Calculated properties

compound  space group  system  method  remark  result
SrPtAl6  P4/mmm  -  HSE06  doubtful  density of states N(E) averaged over approximately E_F ± 0.4 eV 0.226 states/eV per atom
RuIr2Si2  P-3m1  (0001) surface, 10.2 Å film  r²SCAN  -  surface energy 2.2 J/m^2
LiNaO2Zn  C2/m  (1 0 0) facet, 15.8 Å film  HSE06  -  calculated minimum vertical band gap 3.393 eV
AgAuIn2Te8  P-1  -  r²SCAN  -  calculated E_g 0.0 eV
Mg2Rh3W  P4/mmm  neutral tungsten-on-magnesium antisite (WMg), 24-atom cell  optB86b-vdW  -  density of states N(E) averaged over approximately E_F ± 0.4 eV 0.534 states/eV per atom
Cl2Lu2Sn  P-3m1  free-standing 2D crystal, 2 layers  HSE06+D3(BJ)  -  work function Φ 3.4 eV
alpha-O2Te  P41212  substitutional palladium on the tellurium site (PdTe), 1 in 8  r²SCAN  -  substitutional energy 3.5 eV
cristobalite-type NOP  I212121  neutral oxygen self-interstitial (O_i), 48-atom cell  optB86b-vdW  -  calculated widest gap in the density of states around E_F 4.469 eV; calculated gap between the highest occupied and lowest unoccupied levels 4.469 eV
Al4Co2NiRu  C2  substitutional copper on the nickel site (CuNi), 1 in 4  SevenNet-0 (machine-learned potential)  -  substitutional energy 0.8 eV
Al4Pu  Imma  (1 0 0) facet, 4.4 Å film  r2SCAN+SOC  not the ground state  work function Φ 3.7 eV
AuIn2Ti  P4/mmm  neutral indium-on-gold antisite (InAu), 32-atom cell  HSE06  -  density of states N(E) averaged over approximately E_F ± 0.4 eV 0.392 states/eV per atom
Bi2S4Sr3Te2  R-3m  neutral bismuth-on-tellurium antisite (BiTe), 33-atom cell, from the pure elements  optB88-vdW  doubtful: it includes the strain energy of another functional's geometry  energy of formation 1.3 eV
Al5In  P4/mmm  (1 1 0) facet, 4.2 Å film  GAM  -  work function Φ 4.3 eV
FrNa2Bi  -  (010) film, about 8 Å thick (on the ordered crystal's own axes)  HSE06  doubtful: this k-mesh is coarse for a metal  EA 2.3 eV
Mn10Ge3Si3  P-62m  neutral Ge-on-Si antisite, 32-atom cell  PBEsol  -  density of states N(E) averaged over approximately E_F ± 0.4 eV 0.924 states/eV per atom; spin polarization near E_F 2.45 %; total spin magnetic moment of the cell 45.81 μ_B; maximum local spin moment 2.814 μ_B
Ca3Pd  -  thin (010)-oriented layer, about 10 Å thick  PBEsol  -  work function Φ 2.7 eV
Ba2N3V  Cmce  substitutional phosphorus on the nitrogen site (P_N) (site 2 of 3), 1 in 12  HSE06  -  substitutional energy 0.6 eV
BiCaClO2  P21/m  (0 1 0) facet, 4.1 Å film  vdW-DF3-opt1  -  EA 3.2 eV
bowieite (Rh2S3)  -  (0 1 0) facet, 11.9 Å film  PBEsol  -  work function Φ 5.5 eV
Al2LaSc  P4/mmm  (1 1 0) facet, 12.5 Å film  MGGAC  -  density of states N(E) averaged over approximately E_F ± 0.2 eV 0.605 states/eV per atom
Ga2S2Te  R-3m  -  LDA  doubtful: it includes the strain energy of another functional's geometry  ΔE_f -0.5 eV per atom
AlO3Si  P-31m  -  HISS  -  calculated E_g 7.6 eV
SiO2  -  (10-11) film, about 14 Å thick, with S for the outermost O  HISS  -  E_vac − E_VBM 7.6 eV
Pd8Te  I4/mmm  -  PET-MAD-S 1.6 (machine-learned potential)  -  ΔE_f -0.1 eV per atom